Computed values

Within rev-vdW-DF2//r2SCAN+rVV10, the etch step (*Si)(*SiH)2SiH + HF(g) + H2O(g) → (*Si)(*SiH)2SiF + H2(g) + H2O(g) (HF replacing H, with H2O as the proton's relay) on Si(110), with one H on each top Si atom (1.25 nm² cell) (remark: r2SCAN+rVV10 missed its lab check on barriers) is found to have a reaction barrier measured from the adsorbed initial state of 1.15 eV, a barrier height relative to the separated reactants of 0.50 eV and a transition-state energy relative to the adsorbed products of 1.76 eV.

The reaction O-Hf(C5H5)(NMe2)2* + H2O2 → O-Hf(C5H5)(NMe2)(OOH)* + HNMe2 (co-reactant's ligand exchange; following O-H* + HfCp(NMe2)3 → O-Hf(C5H5)(NMe2)2* + HNMe2; the grafted Hf is bonded to one O of the surface) on α-cristobalite SiO2(101) with 4.9 single Si-OH groups per nm² (1.63 nm² supercell) was studied in r2SCAN+rVV10 (remark: this method missed its lab check on barriers; a barrierless path may exist), where its activation energy with respect to the adsorbed reactant equals 0.28 eV, its transition state energy with respect to the isolated reactants equals -0.53 eV, its barrier for the back reaction of the adsorbed products equals 0.76 eV and its overall kinetic barrier for reaction and desorption (largest cumulative climb between any state and a later one) equals 0.70 eV.